DFT results

Within HISS, an O vacancy near the interface of monoclinic ZrO2(001) on amorphous SiO2 (1.5 Å into the monoclinic ZrO2 from interface 1, at a site bonded to 3 Zr) (remark: one site in one model; shallow levels aren't counted; includes a wider rearrangement of the stack) is found to have a stable charge with the Fermi level at the VBM of monoclinic ZrO2 of 2 e and a stable charge with the Fermi level at the CBM of monoclinic ZrO2 of -1 e.